Simulation summary

* Ga-Zn-O in the amorphous phase (Ga:Zn at. ratio 5:1), O atom (of a hydroxyl; neighbours Ga at 1.86 Å (which has 4 O), Ga at 1.90 Å (5 O); H at 0.983 Å; 0.98 Å from the defect) at interstitial H (charge +1; as a hydroxyl; nearest metals Ga at 2.4 Å, Ga at 2.6 Å, Ga at 2.6 Å, Ga at 2.8 Å and Ga at 3.4 Å), convolved with a 1 eV broadening function, energies calibrated on the observed peak of ZnO: r2SCAN with a full core hole (remark: such values missed their lab check; a learned potential made the glass; includes a lasting rearrangement of the glass) X-ray absorption onset E_onset at the O K edge (0.25 Mb criterion) 534.44 eV, absorption-weighted mean photon energy ⟨E⟩ at the O K edge from 528 to 548 eV 539.85 eV, O K-edge absorption peak energy (single peak) 538.0 eV